First-principles data

With transition-state theory on optB88-vdW//r2SCAN+rVV10 (no better than guessing on published processes), we obtain for the initial uptake of tetrakis(dimethylamido)hafnium after the inhibitor trichloro(propyl)silane (100 Pa; a full layer wherever it stays) on bare W(110) against amorphous Si3N4 having 4.3 NH2 and 4.3 NH sites per nm² (gas-phase precursor at a pressure of 10 Pa) (remark: r2SCAN+rVV10 missed its lab check on sticking probabilities; first steps on ideal surfaces, not a film's selectivity; one patch of a glass that a learned potential made; the slab has a lower form; this approach missed its lab check on selectivity; uptake on Si3N4 is rough; uptake on W(110) is rough) a log10 of the uptake rate on W(110) over that on Si3N4 (150 °C) of 28.6.